Formula	Case	Functional	Remark	min. nonbonded d(F···Cu), F in adsorbate, Cu in surface [Å]	Largest change in S-F bond length on adsorption [Å]
SF6 adsorption complex on clean Cu(111)	coverage 1.14 per nm², intact	r²SCAN+rVV10	at best metastable, as a reacted form is lower in r2SCAN+rVV10	3.07	0.005